First-principles data

DFT (LDA) gives a bilayer of WSSe (S-W-Se from the bottom) on WSSe (Se-W-S from the bottom) in AbA CbC stacking (sites lettered from the bottom, anions in capitals) (remark: not checked against measurements) a calculated energy band gap of 1.0 eV.
DD-PBE0 on r2SCAN+rVV10 geometries predicts that anatase TiO2 with 3 Ge for Ti in 8 formula units (one quasi-random cell, stress-free, space group P2) (remark: not checked against measurements) has a calculated energy band gap of 4.0 eV.
HSE06 on r2SCAN+rVV10 geometries gives t-phase ZrO2 (P42/nmc) with 3.12% Sr (cation-site basis) and 1.56% compensating O vacancies (O-site basis) (clamped to the polar phase's (001) plane at -2% biaxial strain, in its own lowest orientation, one quasi-random Zr31SrO63 cell) (remark: not checked against measurements) a calculated energy band gap (counting any defect levels) of 5.5 eV.
HSE06 on r2SCAN+rVV10 geometries predicts that the 180-degree domain wall lying in (010) in ferroelectric Pca21 HfO2 (with the tetragonal pattern reversed and the polar layers in register, which is locally Pbca, at -3% biaxial strain across the polar axis) (remark: not checked against measurements) has a calculated energy band gap (of a single domain, on the supercell's k-mesh) of 6.0 eV, a calculated energy band gap (with the walls, on the supercell's k-mesh) of 6.0 eV, a valence band maximum referenced to the monodomain VBM of -0.02 eV and an Ec − Ec(single domain) of -0.07 eV.